First-principles data

MgLu2Ge2 [P4/mbm, tetragonal], silicon incorporated on the germanium sublattice, 1/12 substitution
functional: HSE06
density of states within about 0.4 eV of the Fermi level: 0.208 states/eV per atom

MgZnSn3O8 [Cm, monoclinic], neutral vacancy on the oxygen sublattice (site 3 of 6), 26 atoms per supercell, pure elements as reference
functional: MACE-MPA-0 (machine-learned potential)
formation energy: 4.1 eV

Ni6AuZn5 [P2/m], (001) surface, 6.2 Å film
functional: HSE06
remark: doubtful: it includes the strain energy of another functional's geometry
surface energy: 1.7 J/m²

CuZn3Ga(010) slab [Cmcm, orthorhombic], slab thickness = 5.7 Å
functional: r²SCAN
computed band gap: 0.0 eV

Ru4Rh3 [P63/m]
functional: PBEsol+DMFT
largest lasting moment of a d shell in the paramagnet: 0.110 μB
largest instantaneous moment of a d shell: 1.602 μB
mass enhancement of the quasiparticles: 1.196

Hf3TiS4Se4 [Pm, monoclinic], nanosheet, N = 2 layers
functional: HSE06+D3
ionization energy: 6.2 eV

BaHg2(110) slab [Imma, orthorhombic], slab thickness = 10.8 Å
functional: HSE06
remark: doubtful: it includes the strain energy of another functional's geometry
surface energy: 0.5 J/m²

Y2Hf2N3 [C2/m, monoclinic]
functional: r2SCAN+SOC
computed band gap: 0.0 eV

Ga2AlInSe6 [Cm, monoclinic]
functional: HSE06+D3
energy of mixing from GaAlSe3 and GaInSe3 in the Cmc21 structure: 5.546 meV/atom

Pb3Zr2TiO9 [P3m1], neutral Li interstitial, 30-atom cell
functional: PBEsol
remark: doubtful
net spin moment of the cell: 0.409 μB
largest spin moment on one atom: 0.168 μB

MgAgCu2(100) slab [I4/mmm, tetragonal], slab thickness = 7.7 Å
functional: HSE06
remark: doubtful
density of states within about 0.2 eV of the Fermi level: 0.266 states/eV per atom

Zr6Ti12O [R-3m, rhombohedral], neutral vacancy on the titanium sublattice (13-fold site), 38 atoms per supercell, pure elements as reference
functional: r2SCAN+SOC
remark: doubtful: it includes the strain energy of another functional's geometry
formation energy: 2.2 eV

TaNiGe(010) slab [Pnma, orthorhombic], slab thickness = 7.5 Å
functional: PBEsol
density of states within about 0.2 eV of the Fermi level: 0.814 states/eV per atom

wolframite-type scandium orthotantalate
functional: r²SCAN
density: 6.841 g/cm³
mean distance to the nearest neighbour: 1.957 Å
lattice constant a: 4.816 Å
lattice constant b: 5.703 Å
lattice constant c: 5.125 Å
β of the conventional cell: 91.43 °

WMoS3Se [Cm, monoclinic], nanosheet, 1 monolayer
functional: HSE06+D3(BJ)
computed smallest direct gap: 2.102 eV

Ti2PSb [P63/mmc], Sn substituting for Sb, 1 in 8
functional: PBEsol+SOC
substitution energy: 0.7 eV

AgGaSe2O8 [C2/m, monoclinic]
functional: PBEsol
volume: 13 Å³ per atom

La3Sc3As2S [Cm, monoclinic]
functional: r2SCAN+rVV10
remark: doubtful: the cell and its end members may not have kept one structure
energy of mixing from Sc6As2S and La6As2S in the C2/m structure: 28.57 meV/atom

ZrCuSn [P31m, trigonal], neutral vacancy on the tin sublattice (6-fold site), 27 atoms per supercell, pure elements as reference
functional: PET-MAD-S 1.6 (machine-learned potential)
formation energy: 2.0 eV

MoNiCu(11-20) slab [P-6m2, hexagonal], slab thickness = 6.1 Å
functional: LDA
remark: doubtful: it includes the strain energy of another functional's geometry
surface energy: 3.0 J/m²

CsRbOsO4 [I-4]
functional: PBEsol0
energy of mixing from Rb2OsO4 and Cs2OsO4 in the I-42m structure: -0.335 meV/atom

Nb3Au2 [I4/mmm, tetragonal], chromium incorporated on the niobium sublattice (next to 5 Au and 9 Nb), 1/15 substitution
functional: PBEsol
lattice constant a: 3.358 Å
lattice constant c: 15.15 Å
mean distance from the doped site to its 14 nearest neighbours: 2.979 Å
change in volume per atom: -1.058 %

LuScAg4O8 [I-4, tetragonal]
functional: r²SCAN
density: 7.774 g/cm³
mean distance to the nearest neighbour: 2.093 Å
lattice constant a: 5.802 Å
lattice constant c: 9.892 Å
mean distance from Sc to its 8 nearest neighbours: 2.280 Å
mean distance from Lu to its 8 nearest neighbours: 2.349 Å

YZnGa2 [P4/mmm, tetragonal], neutral antisite zinc on the yttrium sublattice, supercell of 32 atoms
functional: v2-sregTM
density of states within about 0.4 eV of the Fermi level: 0.393 states/eV per atom